DFT results

near-interfacial C_i defect in an a-Al₂O₃/a-InGaZn₄O₇ stack, 0.1 Å into the amorphous Al2O3 from interface 2, bonded to 2 O + 1 Zn at charge +3, bonded to 1 Ga + 1 O + 1 Zn at charge 0, Fermi level at the VBM of amorphous InGaZn4O7, against graphite | HISS (remark: one site in one model; includes a wider rearrangement of the stack; the defect moves or rebonds away from this site; not checked against measurements) | formation energy (charge +3): -5.37 eV | formation energy (charge +2): -4.43 eV
CH₂CCHCCH₂ adsorbed on Al/Cu-terminated η2-CuAl(001) (axes b < c < a) | r2SCAN+rVV10//rev-vdW-DF2 (remark: the same calculation in rev-vdW-DF2 missed its lab check) | formation energy (against CH4(g) and H2(g)): 6.43 eV